Simulation summary

A two-dimensional crystal of Ca1 Cl2 O2 Pb2 was studied in HSE06, where its a equals 3.862 Å, its b equals 12.81 Å and its vertical distance between the top and bottom atoms equals 3.755 Å. Within GGA-PBEsol, a sheet of BiSb3S3Te3 is found to have an electron affinity of 4.6 eV. Within HSE06, tetragonal Cr12 Ga2 Sn1 (I4/m) is found to have a calculated band gap of 0.0 eV. Within LDA, a tetragonal In1 O4 P1(100) slab (I-4) (7.8 Å thick film) is found to have an electron affinity of 5.3 eV. C substituting for N (6-fold site) in LiBa2Fe2N3 (C2/c) (1 in 12) was studied in GGA-PBEsol, where its a equals 6.754 Å, its b equals 11.56 Å, its cell length c equals 6.658 Å, its average distance from the impurity site to the 2 nearest atoms equals 1.780 Å and its ΔV/V (per-atom volumes) equals 0.868 %. Within r²SCAN, tetragonal Ba1 Lu2 O5 Sr2 Te1 (I4mm) is found to have a V/N of 19 Å^3/atom. A substitutional Zn impurity at the Cu site in tetragonal Ba1 Cu1 La1 O4 (I4mm) (sublattice concentration 1/5) was studied in r2SCAN+SOC (remark: doubtful: the average over energy may be far from the value at the Fermi level itself, and can even change the other way), where its D(E) averaged from about 0.4 eV below to about 0.4 eV above E_F equals 0.259 states/eV per atom. Within GGA-PBEsol, a neutral N vacancy (site 5 of 5) in trigonal C1 N5 Nb1 Ti5 (P3m1) (cell size N_atoms = 48) (remark: doubtful: the k-mesh, or the interpolation on it, may be too coarse) is found to have a D(E) averaged from about 0.4 eV below to about 0.4 eV above E_F of 0.386 states/eV per atom. rhombohedral Ba2 La1 O6 Ta1 (R-3) was studied in OFR2, where its calculated maximum gap around the Fermi energy equals 3.753 eV and its calculated E_LUMO − E_HOMO equals 3.753 eV. Within GGA-PBEsol, monoclinic Hf1 S2 Se2 Sn1 (C2) is found to have a D(E) averaged from about 0.4 eV below to about 0.4 eV above E_F of 0.164 states/eV per atom. A neutral Au-on-Al antisite defect (site 2 of 3) in tetragonal Ag1 Al4 Au3 La2 (P-4m2) (relative to the pure elements, supercell of 30 atoms) was studied in SOGGA (remark: doubtful: it includes the strain energy of another functional's geometry), where its formation enthalpy equals 0.8 eV. Within r²SCAN, a tetragonal In1 Pt8(100) slab (I4/mmm) (4.2 Å thick film) is found to have a calculated band gap of 0.0 eV. Cr substituting for V (8-fold site) in V5Si3 (P63/mcm) (1 in 20) was studied in r²SCAN, where its D(E) averaged from about 0.4 eV below to about 0.4 eV above E_F equals 0.868 states/eV per atom. orthorhombic Cu2 Mg1 O3 (Pmmn) was studied in r2SCAN+D4, where its D(E) averaged from about 0.4 eV below to about 0.4 eV above E_F equals 0.345 states/eV per atom. orthorhombic O1 Sc2 Zr1 (Cmmm) was studied in MVS, where its D(E) averaged from about 0.2 eV below to about 0.2 eV above E_F equals 0.816 states/eV per atom and its mean Fermi speed equals 3.148 10⁵ m/s. Within r2SCAN+D3(BJ), trigonal ordered PtS0.5Se0.5Te (P-3m1) is found to have a D(E) averaged from about 0.4 eV below to about 0.4 eV above E_F of 0.381 states/eV per atom. an orthorhombic Br5 Fr4 Rb1(100) slab (Immm) (10.2 Å thick film) was studied in HSE06, where its electron affinity equals 1.5 eV. Cl substituting for S (2-fold site) in KAsS3 (P1) (1 in 18) was studied in PBEsol0, where its calculated maximum gap around the Fermi energy equals 1.762 eV, its calculated E_LUMO − E_HOMO equals 1.740 eV, its net spin magnetic moment per cell equals 1 μB and its max. atomic spin moment m_s equals 0.224 μB. A neutral F vacancy in trigonal Cu1 F6 Mg1 Na1 (P312) (cell size N_atoms = 27) was studied in r²SCAN, where its largest displacement magnitude among host-lattice atoms equals 0.333 Å. Within HSE06, a neutral Nb vacancy (next to 1 Ge and 13 Nb) in orthorhombic Ge1 Nb8 (Fmmm) (cell size N_atoms = 36) is found to have a D(E) averaged from about 0.4 eV below to about 0.4 eV above E_F of 0.769 states/eV per atom. A neutral O vacancy (4-fold site) in orthorhombic Ca1 O3 Ti1 (Imma) (cell size N_atoms = 40) was studied in r²SCAN (remark: doubtful: the moment doesn't fit the electron count, so bands are partly filled on this k-mesh), where its net spin magnetic moment per cell equals 1.703 μB and its max. atomic spin moment m_s equals 0.201 μB. orthorhombic ordered ZrFe4Si1.5Ge0.5 (Amm2) was studied in rVV10 (remark: doubtful: it includes the strain energy of another functional's geometry), where its ΔE_mix vs. P42/mnm ZrFe4Si2 and P42/mnm ZrFe4Ge2 equals 1.390 meV/atom. Within N12-SX, a tetragonal Sr1 Te2(100) slab (I4/mcm) (13.8 Å thick film) is found to have a calculated band gap of 1.5 eV. monoclinic ordered Ba0.5Sr0.5TaNO2 (Cm) was studied in r²SCAN, where its crystallographic density D_x equals 8.303 g/cm3, its mean NN distance equals 2.174 Å, its a equals 9.929 Å, its b equals 5.780 Å, its cell length c equals 5.804 Å and its interaxial angle β in the conventional cell equals 125.4 °.